| compound | symmetry | case | method | volume [Å³ per atom] |
|---|---|---|---|---|
| AlB₆N₇ | Fmm2 | - | SevenNet-l3i5+D3(BJ) (machine-learned potential) | 10 |
| InPdLi₂ | F4̄3m | - | PW91 | 17 |
| Mo₂SSeTe₂ | P3m1 | (0001)-plane biaxial strain: -1.5% | SevenNet-0+D3(BJ) (machine-learned potential) | 21 |
| SnSi₂O₆ | C2 | (001)-plane biaxial strain: +1.5% | PET-OMAD-S (machine-learned potential) | 15 |
| Ge₂Sn₂S₃Se | Pm | 4 GPa | DFT-PBEsol | 21 |
| SnGeSi₂O₈ | Pmmm | (001)-plane biaxial strain: +2% | rigid-ion Morse (force field) | 10 |
| ordered InAs₀.₅Sb₀.₅ | P4̄m2 | 3 GPa | rSCAN | 30 |
| CrTaC₂ | P6̄m2 | 5 GPa | DFT-PBE | 11 |